Calculated properties

DFT-PBE predicts that CoNiGeSi(001) in #4 (13.6 Å thin film) (remark: doubtful: it includes the strain energy of another functional's geometry) has a surface energy of 1.15 J/m2.
DFT (LDA) gives rocksalt barium selenide(001) (16.7 Å thin film) (remark: doubtful: it includes the strain energy of another functional's geometry) a surface energy of 0.40 J/m2.
DFT-PBE gives Si<sub>2</sub>CGe(11-20) in #156 (3.4 Å thin film) (remark: doubtful: it includes the strain energy of another functional's geometry) a surface energy of 0.40 J/m2.
DFT-PBE predicts that hexagonal cadmium telluride(10-10) (4.0 Å thin film) has a surface energy of 0.16 J/m2.
PET-OMat-S (machine-learned potential) predicts that the (100) facet of yttrium nickel borocarbide (YNi<sub>2</sub>B<sub>2</sub>C) in #139 (7.0 Å thin film) has a surface energy of 2.04 J/m2.
DFT-PBEsol predicts that the (100) surface of orthorhombic LaScO3 in Pnma (5.8 Å film) has a surface energy of 1.13 J/m2.
DFT-r2SCAN predicts that the (110) surface of ZrHfN2 in P4/mmm (9.1 Å film) has a surface energy of 1.66 J/m2.
DFT-PBE gives the (010) surface of In3PAsSb in Imm2 (6.6 Å film) a surface energy of 0.45 J/m2.
DFT-PBE gives the (110) surface of zinc-blende AlP in F-43m (7.7 Å film) a surface energy of 0.89 J/m2.
DFT-PBE predicts that the (11-20) surface of MgCdZn2S4 in P3m1 (9.8 Å film) (remark: doubtful: it includes the strain energy of another functional's geometry) has a surface energy of 0.36 J/m2.
CHGNet 0.3.0 (machine-learned potential) predicts that InGaP<sub>2</sub>(100) in #31 (4.0 Å thin film) has a surface energy of 0.28 J/m2.
DFT-r2SCAN gives the (010) facet of GST (Ge<sub>2</sub>Sb<sub>2</sub>Te<sub>5</sub>) in #8 (12.0 Å thin film) a surface energy of 0.13 J/m2.
DFT-PBEsol gives TiNbSi<sub>4</sub>(110) in #22 (8.3 Å thin film) a surface energy of 2.66 J/m2.
DFT (LDA) predicts that Pt<sub>2</sub>Bi<sub>3</sub>Sb(0001) in #148 (7.9 Å thin film) (remark: doubtful: it includes the strain energy of another functional's geometry) has a surface energy of 0.84 J/m2.
DFT-PBEsol predicts that Au<sub>2</sub>In<sub>3</sub>Sn(11-20) in #160 (4.6 Å thin film) has a surface energy of 0.68 J/m2.
PET-OMat-S (machine-learned potential) gives CoPdSi<sub>2</sub>(010) in #11 (6.6 Å thin film) a surface energy of 1.69 J/m2.
r2SCAN+SOC predicts that Ti<sub>2</sub>AgCu(110) in #99 (4.5 Å thin film) (remark: doubtful: it includes the strain energy of another functional's geometry) has a surface energy of 1.82 J/m2.
SevenNet-l3i5 (machine-learned potential) predicts that hexagonal molybdenum phosphide(11-20) (9.6 Å thin film) has a surface energy of 1.68 J/m2.
PET-OMat-S (machine-learned potential) predicts that the (10-10) surface of In3Al3SbP2As3 in P31m (6.2 Å film) has a surface energy of 0.52 J/m2.
Experimentally, SiO2 (quartz, P3121) has a mean surface energy of 0.78 J/m² (powder). BKS (force field) gives α-quartz silica(0001) in #154 (5.5 Å thin film) a surface energy of 3.59 J/m2.
DFT (LDA) gives Mg<sub>3</sub>Zn<sub>2</sub>O<sub>5</sub>(010) in #71 (4.2 Å thin film) a surface energy of 1.10 J/m2.
PET-OMat-S (machine-learned potential) gives the (010) surface of Hf3ZrN4 in C2/m (8.0 Å film) a surface energy of 2.21 J/m2.
As measured, Cu (Fm-3m) has a mean surface energy of 1.7 J/m² (approximate, solid-vapour). SevenNet-0 (machine-learned potential) gives the (001) facet of copper (Cu) (7.3 Å thin film) a surface energy of 1.50 J/m2.
r2SCAN+D3(BJ) predicts that BiSb<sub>3</sub>SeTe<sub>5</sub>(010) in #8 (6.4 Å thin film) (remark: doubtful: it includes the strain energy of another functional's geometry) has a surface energy of 0.49 J/m2.